When a recoiling F atom in AlF3 (α-AlF3, 2 Al neighbours, 176-atom supercell at 0 K, PKA direction ≈3° from [0001], 54° from the closest bond direction, impact parameter 0.8 Å with the F atom 4.1 Å ahead, single trajectory at E_PKA = 15.7 eV) is calculated with r2SCAN molecular dynamics, the distance of the struck atom from its site (at 31.26 fs) is 2.48 Å, the distance of the struck atom from its site (at 46.49 fs) is 2.87 Å, the distance of the struck atom from its site (at 69.68 fs) is 2.83 Å, the distance of the struck atom from its site (at 103.62 fs) is 2.85 Å and the distance of the struck atom from its site (at 152.16 fs) is 2.83 Å.

We ran r2SCAN+rVV10 on α-PbO2-type TiO2 with 4 P for Ti and 1 Ti vacancy in 16 formula units (most stable configuration found, fully relaxed cell, P1 symmetry) (remark: not checked against measurements; the α-PbO2-type cell is partly reconstructed; the α-PbO2-type cell's phonons weren't tested) and found that its shortest lattice constant is 4.557 Å, its middle lattice constant is 4.874 Å, its longest lattice constant is 5.681 Å, its volume per formula unit is 31.53 Å³ and its largest displacement from an ideal site is 1.07 Å.

When an N atom (bonded to 2 C and Si) of intact adsorbed SiH3(NiPr2) on pristine p(2×2)-reconstructed Ge(100) with buckled dimers (θ = 0.78 nm⁻²) is calculated with r2SCAN+rVV10, the bond length N-C is 1.48 Å, the bond length N-Si is 1.69 Å and the height above the adsorbate-free surface's top heavy atom is 3.1 Å.

We ran r2SCAN on C replacing O (CO) in orthorhombic HfO2 (Pca21, #29) (O sublattice position coordinated by 3 Hf atoms, mean separation 2.10 Å, total spin magnetization 0 μB (charge state 0), 1 μB (charge state -1), metastable state of the -1 defect) and found that its mass-weighted displacement ΔQ between the charge states (0/-1) is 5.76 amu^½ Å and its largest displacement of an atom between the charge states (0/-1) is 0.61 Å.

We ran harmonic transition-state theory on optB88-vdW//rev-vdW-DF2 on the reaction Ru(C2H5)Cp(CO)2* → Ru(CH3CH)Cp(CO)2* + H* on Ru(0001) precovered with 10.1 O per nm² (surface cell area 1.59 nm²) (remark: the same calculation in rev-vdW-DF2 missed its lab check on clean surfaces' barriers; the barrier may be too high, as the path starts above the reactants' lowest state; any barrier to entering the layer is left out; may be too fast, as any rise to the separated fragments isn't counted) and found that its log10 of the reaction probability per collision from the gas (300 °C, if the layer doesn't block it) is -8.4.

When cubic PtAl2 (Fm-3m, #225) (fluorite lattice, pulled along [221], free to deform laterally and in shear) is calculated with r2SCAN (remark: past the first instability in r2SCAN), the distance between the Pt-Al neighbours that the load stretches most (at 25% tensile strain) is 3.030 Å, the distance between the Pt-Al neighbours that the load stretches most (at 27.5% tensile strain) is 3.114 Å, the distance between the Pt-Al neighbours that the load stretches most (at 30% tensile strain) is 3.200 Å and the distance between the Pt-Al neighbours that the load stretches most (at 32.5% tensile strain) is 3.291 Å.

We ran r2SCAN ΔSCF on HSE06 geometries on an O atom (bonded to 3 Zr at 2.12 to 2.26 Å; 4.5 Å from the defect's centre; 3.6 Å into the amorphous ZrO2 from the other interface) at an O vacancy (charge +2; 4.1 Å into the amorphous ZrO2 from the interface) in a stack of a-ZrO2/a-Al2O3 stack (remark: atoms' shifts narrowly missed their lab check; one small model of the interface; includes a wider rearrangement of the stack) and found that its core-level O 1s binding-energy shift (relative to the mean line inside the amorphous ZrO2 without the defect) is 0.07 eV.

We ran HSE06 on r2SCAN geometries on a Ga atom (bonded to 4 O; 3.76 Å from the defect) at an O vacancy holding one H (charge -1; as H on metal; the missing O was bonded to 3 Ga; nearest metals Ga at 1.5 Å, Ga at 2.1 Å, Ga at 2.4 Å, Ga at 3.7 Å and Ga at 3.8 Å) in In-Ga-Zn oxide (amorphous, 1:4:1 metal atomic ratio) (remark: such values missed their lab check; a learned potential made the glass; metals trap two of the electrons, and in HSE06 such forms are almost never as stable as charge +1) and found that its quadrupole coupling C_Q of ⁷¹Ga is -20.5 MHz.

We ran TASK on r2SCAN+rVV10 geometries on 2H-MoSe2 (P63/mmc) with I on 2.08% of the Se sites (6.7×10²⁰ cm⁻³) (bulk layered crystal, periodic array of neutral dopants, at the undoped r2SCAN+rVV10 lattice, no spin-orbit coupling) (remark: not checked against measurements; its carriers are neither clearly free nor bound) and found that its energy of the conduction valley at 0.25 of the way from K to H relative to the band edge (undoped host) is 0.032 eV, its depth of the valence valley at K below the valence band edge (undoped host) is 0.330 eV and its change on doping in the depth of the valence valley at K below the valence band edge is -0.013 eV.

We ran r2SCAN on HSE06 geometries on the complex formed by a vacancy on the N sublattice and Zn replacing Al (VN–ZnAl) in wurtzite AlN (P63mc, #186) (charge +1, spin 1/2, about Cs symmetry, nucleus: Al with 4 N at 1.88 to 1.91 Å, 2.99 Å from the atom with the most spin, mean of 2 alike) and found that its quadrupole coupling eQVzz/h of ²⁷Al is -2.80 MHz and its net spin on the atom (in its Voronoi cell) is 0.003 electrons.

We ran r2SCAN+rVV10 with HSE06 band edges on Pb on Cd's site in wurtzite CdSe (P63mc) (in the growth that favours it most, with chemical potentials relative to the elements of -1.33 eV for Pb and -1.45 eV for Cd) (remark: not checked against measurements) and found that its formation energy with Fermi level at valence band top (charge +2) is 0.06 eV, its formation energy with Fermi level at valence band top (charge +1) is 0.21 eV, its formation energy with Fermi level at valence band top (charge 0) is 0.86 eV and its formation energy with Fermi level in mid gap is 0.86 eV.

We ran LC-ωPBE-D3(BJ)/SMD//B3LYP-D4 on H3O⁺-mediated Ti–O bond hydrolysis in Ti(OH)F2–OTi(OH)3 (TiO2 cluster model) in aqueous solution (with 3 extra water molecules treated explicitly, 1 mol L⁻¹ etchant, via hydrolysis) (remark: this method missed its lab check; the metal has fewer neighbors than in many solids, so may react far more easily than its film; the metal may hold too few waters; ωB97M-V's barriers on metals are below measured ones; forms with a further bridge, which can be much lower, were left out) and found that its Gibbs energy barrier at 25 °C (largest rise from the reactants or any minimum reached first) is 43.3 kJ/mol and its log10 of the Eyring rate per bond in s⁻¹ (25 °C, 1 mol/L of etchant) is 5.2.

We ran detailed balance with unit sticking on r2SCAN+rVV10//rev-vdW-DF2 on the CH2CF2/Rh(100) adsorption system (remark: the same calculation in rev-vdW-DF2 missed its lab check on binding energies) and found that its log10 of the desorption rate constant in s⁻¹ (200 °C) is -0.8, its log10 of the desorption rate constant in s⁻¹ (300 °C) is 2.3 and its log10 of the desorption rate constant in s⁻¹ (400 °C) is 4.4.

When a C atom (bonded to 3 H and O; one of 3 alike) of intact adsorbed Si(nPr)(OMe)3 on hydroxylated m-ZrO2(-111) slab with 4.5 bridge-bonded OH per nm² of surface (θ = 0.75 nm⁻²) is calculated with HSE06 ΔSCF on r2SCAN+rVV10 geometries (remark: its lab check passed, but had no case like this; a bond of the surface opens), the core-level C 1s binding energy (from the vacuum level of the adsorbate-free surface, calibrated to one measured line) is 291.75 eV.

When the solution reaction H2O + Si(OH)3(Si(GeH3)(SiH3)2) → Si(OH)4 + SiH(GeH3)(SiH3)2 (solvent: water) (1 M undissociated species in pure water, implicit solvent only) is calculated with ωB97M-V/C-PCM//B3LYP-D4 (remark: checked against only a few measurements), the Gibbs energy of reaction at 25 °C is -119.5 kJ/mol.

We ran r2SCAN on C on Si's site next to Ga on Si's site in 4H-SiC (P63mc) (4H polytype, charge 0, Cs symmetry, local vibrational mode: the highest of 3, mostly of atoms other than the defect's C, in a phonon gap) (remark: its lab check passed, but had no case like this) and found that its harmonic wavenumber is 702 cm-1 and its harmonic wavenumber (¹³C in place of ¹²C at the defect's C) is 700 cm-1.

When C trapped at a vacancy of N in trigonal Nb2N (P-31m, #162) (most stable of the nonequivalent N vacancy sites, C neighboring 6 Nb) is calculated with RPBE on rescaled r2SCAN geometries (remark: not checked against measurements; the lowest interstitial has a host atom off its site, which may take a high barrier to reach; in the undisturbed crystal it would dissolve less, bind to vacancies more strongly and perhaps move faster), the binding energy of interstitial C to the vacancy (positive if they attract, without zero-point energy) is 1.93 eV and the binding energy of interstitial C to the vacancy (positive if they attract, with zero-point energy from r2SCAN) is 1.93 eV.

We ran BEEF-vdW on rev-vdW-DF2 geometries on an ordered monolayer of the phosphonic acid C11H25O4P (R-PO(OH)2 → RPO3H* + H*, R = 11-hydroxyundecyl, H* on a surface anion) on clean GaN(10-10) (molecular coverage 3.04 nm⁻², 1 per periodic cell) (remark: not checked against measurements; protons moved, so the layer isn't quite the equation's product) and found that its reaction energy per molecule (from the uncoated surface and the gas, negative if favourable) is -5.52 eV.

When O on P's site at the coherent twin boundary on (111) in cubic BP (F-43m, #216) (rotational twin, defect charge q = +1) is calculated with r2SCAN (remark: not checked against measurements), the segregation energy (on the site nearest the fault plane, negative if bound, from the side of the polar fault on which the guest's energy is lower) is 0.070 eV and the segregation energy (on the lowest site near the fault, negative if bound, from the side of the polar fault on which the guest's energy is lower) is 0.005 eV.

We ran HSE06 (partly with r2SCAN force constants) + T-matrix and Boltzmann transport on Gd replacing In (GdIn) in rhombohedral ZnInGaO4 (R3m, #160) (charge-neutral defect, ordered configuration, averaged over crystal directions) (remark: the same calculation in r2SCAN missed its lab check; the real, disordered material conducts heat much less well) and found that its threshold defect concentration (lowering the lattice thermal conductivity at 300 K by 10%) is 1.1e+20 cm⁻³.

We ran r2SCAN on an O atom (bonded to 2 Ga and 1 Zn; 3.34 Å from the defect) at interstitial H (charge -1; as a hydroxyl; nearest metals Ga at 2.5 Å, Zn at 2.6 Å, Ga at 2.7 Å, Zn at 2.7 Å and Zn at 2.7 Å) in amorphous Ga-Zn-O with Ga:Zn = 1:2 (remark: such values missed their lab check; a learned potential made the glass; metals trap two of the electrons, and in HSE06 such forms are almost never as stable as charge +1; the sign means little, as η is near 1) and found that its quadrupole coupling C_Q of ¹⁷O is 4.89 MHz and its field-gradient asymmetry η is 0.93.

We ran r2SCAN+rVV10//rev-vdW-DF2 on the reaction cyclo[CH(SiI)CHCHCHCH]* → cyclo[CH(Si)CHCHCHCH]* + I* on Si-terminated Mo5Si3(110) (remark: not checked against measurements; a bond is so stretched that an adsorbate may be little more than its pieces) and found that its reaction energy (each species adsorbed separately) is -0.38 eV.

When an In atom (neighbours O at 2.12, 2.12, 2.31 and 2.32 Å; nearest metal Zn at 3.01 Å; 1.96 Å from the defect) with the most spin in its sphere at an O vacancy holding one H (charge 0; as H on metal; the missing O was bonded to 2 In and 2 Zn; nearest metals In at 2.0 Å, Zn at 2.1 Å, In at 2.2 Å, Zn at 2.2 Å and Zn at 3.5 Å) in In-Ga-Zn oxide (amorphous, 1:1:2 metal atomic ratio) is calculated with LAK on r2SCAN geometries (remark: not checked against measurements; a learned potential made the glass; the isotropic part lacks core polarization; this form is never the stable one in HSE06), the isotropic ¹¹⁵In hyperfine coupling is 6120 MHz, the principal ¹¹⁵In hyperfine value (smallest in size) is 6015 MHz, the principal ¹¹⁵In hyperfine value (middle in size) is 6017 MHz and the principal ¹¹⁵In hyperfine value (largest in size) is 6327 MHz.

We ran r2SCAN + one-dimensional multiphonon theory with HSE06 coupling on Ge replacing Hf (GeHf) in zircon-type HfSiO4 (μ_tot(q = -1) = 1 μB, μ_tot(q = -2) = 0 μB) (remark: one charge is never the lowest (negative U); the repulsion is overstated; such values missed their lab check badly, and real capture can be far faster) and found that its direct multiphonon capture cross-section at 300 K (electron capture at charge -1) is 1.5e-23 cm².

When a Ga atom (bonded to 4 O at 1.83 to 1.91 Å) in amorphous In-Ga oxide (In:Ga = 1:5) (defect-free, quenched sample 4) is calculated with HSE06 on r2SCAN geometries (remark: such values missed their lab check; a learned potential made the glass), the quadrupole coupling C_Q of ⁷¹Ga is -19.2 MHz.

We ran HSE06 on r2SCAN geometries on a Zn atom (with a share of the trapped electrons; neighbours O at 2.02, 2.02 and 2.04 Å; nearest metal In at 2.75 Å; 1.69 Å from the defect) at an O vacancy (charge 0; the missing O was bonded to 3 In and 1 Zn; nearest metals Zn at 1.7 Å, In at 2.0 Å, In at 2.2 Å, In at 2.8 Å and Zn at 3.0 Å) in In-Ga-Zn oxide (amorphous, 5:1:3 metal atomic ratio) (remark: such values missed their lab check; a learned potential made the glass; it may ionize in a larger cell) and found that its quadrupole coupling C_Q of ⁶⁷Zn is 12.1 MHz and its field-gradient asymmetry η is 0.72.

We ran PBEsol on the band of the twist of CH2 bonded to C and three Mo (mixed with the twist of CH2 bonded to C and two Mo; one mode per cell) at the reacting site after the step Et* → CH2=CH2* + H* (earlier: Et is adsorbed alone) on bare Mo(110) (1.1 nm² cell) (remark: not checked against measurements; the product may have lower forms) and found that its infrared intensity (per cell, field normal to the surface) is 1.5 km/mol.

When a 1T-SnS2-monolayer-supported Ta2 cluster (putative global minimum, including any reaction with the surface) is calculated with PBEsol (remark: the same calculation in r2SCAN+rVV10 missed its lab check; it reacts with the surface, and a lower structure may well be missing), the binding energy per atom against isolated adatoms (positive if bound) is 0.70 eV, the energy per atom relative to the bulk metal is 0.33 eV and the binding energy per atom against free atoms (positive if bound) is 8.61 eV.

When Cu replacing Mg (CuMg) in cubic ordered Mg0.125Zn0.875Se (F-43m, #216) (alloy with ordered site occupancies) is calculated with DD-RSH-CAM (remark: a further charge may be stable; this method missed its lab check), the highest stable charge is 0.00 e and the lowest stable charge is -1 e.

We ran DD-PBE0 on substitutional F on the O site in amorphous In-Zn-O (In:Zn = 2:1) (remark: a learned potential made the glass; not checked against measurements; a lower hop is often missed; one hop doesn't show how mobile it is; the sites that gave a value needn't be typical) and found that its standard deviation over sites of the lowest single-hop barrier (charge +1, F moves to another place) is 0.31 eV.

We ran LDA + Landauer transport on Mn substituting for Si at the Σ5 (310)[001] symmetric tilt grain boundary of fluorite CoSi2 (with 1.12 solute atoms per square nanometre) (remark: the same calculation in r2SCAN missed its lab check on pure metals' clean boundaries; a lower structure may exist; what a magnetic solute adds depends strongly on the functional; may not be converged) and found that its specific resistance of one spin channel alone (spin up) is 4.88 fΩ m² and its specific resistance of one spin channel alone (spin down) is 4.89 fΩ m².

When a C atom (in C2H6Al; bonded to 3 H and Al) of the adsorbed product of the step AlHMe2 → AlMe2* + H* on clean Ir(111) (θ = 0.98 nm⁻²) is calculated with r2SCAN on r2SCAN+rVV10 geometries (remark: the product may have lower forms), the Bader charge of C (ground state) is -0.77 e, the Bader charge of C (with the core hole, counting its charge) is -1.34 e and the adsorbate's gain of Bader electrons with the core hole (which overstates the charge transfer) is 0.49.